Computed values

1. the reaction RhCl(PF3)2* → Rh(PF3)2* + Cl* on Rh(111) precovered with 10.2 Si per nm², 1.57 nm² cell: r2SCAN+rVV10//rev-vdW-DF2 (remark: the same calculation in rev-vdW-DF2 missed its lab check on clean surfaces' barriers; no saddle, as the path falls straight to the products; the slab's lower magnetic state isn't used) Ea,app along the proposed path (gas-phase reactant as reference) -4.10 eV